Within r2SCAN, the (100) face of tetragonal GaNbO$_{6}$Sr$_{2}$ (I4/m) (2 O termination above Sr$_{2}$GaNbO$_{2}$, from the bulk band edges) is found to have an ionization energy of 6.82 eV.
Within r2SCAN, the (100) face of tetragonal BaLaMgO$_{6}$Ru (I-4) (2 O termination above BaLaMgRuO$_{2}$, from the bulk band edges) is found to have an ionization energy of 5.63 eV.
Within r2SCAN, the (100) surface of half-Heusler TiIrSb (F-43m) (ending in Ir over TiSb, from the bulk band edges) is found to have an ionization energy of 4.88 eV.
The (100) face of tetragonal BeLiP (P4/nmm) (BeLiP termination above BeLiP, from the bulk band edges) was studied in r2SCAN, where its ionization energy equals 4.62 eV.
The (110) face of monoclinic MgO$_{6}$P$_{2}$ (C2/c) (O termination above MgO, from the bulk band edges) was studied in r2SCAN, where its ionization energy equals 7.86 eV.
The (100) surface of Sr3ScSb3 (P21/c) (ending in SrSb over Sr, from the bulk band edges) was studied in r²SCAN+rVV10, where its ionization energy equals 4.26 eV.
Within r2SCAN, the (101) face of tetragonal ordered Sr$_{0.5}$Ca$_{0.5}$ZnF$_{4}$ (I-4) (F termination above Zn, from the bulk band edges) is found to have an ionization energy of 8.61 eV.
The (11-20) surface of delafossite LaCuO2 (R-3m) (ending in LaCuO2 over LaCuO2, from the bulk band edges) was studied in HSE06, where its ionization energy equals 4.73 eV.
Within HSE06, the (001) face of stannite-type CdCu$_{2}$GeTe$_{4}$ (a half layer of Cu termination above 2 Te, from the bulk band edges) is found to have an ionization energy of 4.92 eV.
The (10-12) face of hexagonal BBaF$_{2}$GaO$_{3}$ (P6$_{3}$/m) (F (out of OF) termination above O (out of OF) and F, from the bulk band edges) was studied in r2SCAN, where its ionization energy equals 8.09 eV.
The (110) surface of Ca2V2O7(O2) (C2/c) (ending in 2 O over CaO2, from the bulk band edges) was studied in HSE06, where its ionization energy equals 7.74 eV.
The (011) face of triclinic C$_{14}$H$_{28}$Cu$_{2}$O$_{20}$ (P-1) (H (out of H$_{3}$O$_{2}$) termination above a half layer of O, 2 H (out of H$_{4}$O), H, H$_{2}$O (out of H$_{4}$O), a half layer of O, CuO, O, H, H$_{2}$O$_{2}$ (out of H$_{3}$O$_{2}$) and H, from the bulk band edges) was studied in HSE06, where its ionization energy equals 6.40 eV.